Simulation summary

| formula | case | theory | remark | Ti 2p3/2 chemical shift referenced to the substrate's own Ti 2p3/2 line [eV] |
|---|---|---|---|---|
| clean TiN(100) surface | surface Ti atom (bonded to H and 5 N; 0.1 Å above the adsorbate-free surface's top heavy atom) beside reacted tBuCOOH (split into C5H9O2 (on Ti) and H (on Ti)), θ = 0.86 nm⁻² | PBEsol ΔSCF on r2SCAN+rVV10 geometries | its lab check passed, but had no case like this; other products may be lower | 0.14 |